HfTi₃O₈ in Amm2, No. 38 was studied in r2SCAN (remark: doubtful), where its mean electron mass equals 1.65 electron masses. BiInSe₃ in C2/m, No. 12 was studied in PBE+D3(BJ), where its mean electron mass equals 0.32 electron masses. Within PBE, Pb2SnSeTe2 in Imm2 (remark: doubtful: the gap is so narrow that the bands may be inverted) is found to have a mean electron mass of 0.14 electron masses. An isolated sheet of Ge₂SSe in P2₁/m, No. 11 (2L) was studied in WC, where its mean electron mass equals 0.23 electron masses. beta-ZrNI was studied in PBE+D3(BJ), where its mean electron mass equals 0.89 electron masses. Within LDA, an isolated sheet of MoSeTe in P-3m1, No. 164 (3L) is found to have a mean electron mass of 0.60 electron masses. Within PBE+D3(BJ), NaBiSSe in R3m, No. 160 is found to have a mean electron mass of 0.20 electron masses. Within optB88-vdW, GaAsP₂ in Cm, No. 8 is found to have a mean electron mass of 0.25 electron masses. BaSrZrSnO₆ in I-4, No. 82 was studied in SCAN, where its mean electron mass equals 0.51 electron masses. HfZrO₄ in I4₁/a, No. 88 was studied in PBE, where its mean electron mass equals 0.86 electron masses. Te₃SeO₁₂ in P-1, No. 2 was studied in PBE+D3(BJ), where its mean electron mass equals 0.68 electron masses. La₄CrWO₁₂ in Amm2, No. 38 was studied in r2SCAN (remark: doubtful), where its mean electron mass equals 2.67 electron masses. SrPbHfTiO₆ in I-4, No. 82 was studied in PBEsol, where its mean electron mass equals 0.78 electron masses. Within LDA, an isolated sheet of SnGeSe₂ in Pmc2₁, No. 26 (3L) is found to have a mean electron mass of 0.45 electron masses. Sr2AlNbO6 in P4/mmm was studied in r2SCAN (remark: doubtful), where its mean electron mass equals 0.44 electron masses. In₃Ga₂P₄As in R3m, No. 160 was studied in PBE, where its mean electron mass equals 0.03 electron masses.